DFT results

La3Al on amorphous HfO2 by DFT-r2SCAN (remark: a learned potential made the glass; this method failed a lab check: effective work function on HfO₂) → WF_eff 3.33 eV
a-HfO<sub>2</sub> with an AuSr metal gate by DFT-r2SCAN (remark: a learned potential made the glass; this method failed a lab check: effective work function on HfO₂) → WF_eff 3.35 eV